Calculated properties

With r2SCAN-L, we obtain for YV2Ru3 (P4/mmm) (at 3 GPa) (remark: doubtful: the average over energy may be far from the value at the Fermi level itself, and can even change the other way) an electronic density of states near the Fermi level (within about 0.2 eV) of 0.854 states/eV per atom.
Calculations on MgZr2Pt9 (P4/mmm, No. 123) (+1% isotropic strain within the (110) plane) with HSE06 yield a volume of 15.9 Å^3/atom.